Simulation summary

clean GaAs(110), surface Ga atom (bonded to 3 As, and to N of the adsorbate; 0.1 Å below the adsorbate-free surface's top heavy atom) beside the adsorbed product of the step NH3 → NH2* + H* (NH3 dissociates at a bond to H), coverage 0.74 per nm²; PBEsol ΔSCF on r2SCAN+rVV10 geometries (remark: its lab check passed, but had no case like this; the product may have lower forms); binding energy offset of the gallium 2p3/2 photoemission peak from the substrate's own peak: -0.25 eV
clean β-Ga2O3(010) surface, surface Ga atom (bonded to 3 O, and to N of the adsorbate; level with the adsorbate-free surface's top heavy atom; one of 2 alike) beside the adsorbed product of the step Hf(NMe2)4 → Hf(NMe2)3* + NMe2*, coverage 0.73 per nm²; HSE06 ΔSCF on r2SCAN+rVV10 geometries (remark: its lab check passed, but had no case like this; the surface is metastable, as it has a lower form; the product may have lower forms); binding energy offset of the gallium 2p3/2 photoemission peak from the substrate's own peak: -0.38 eV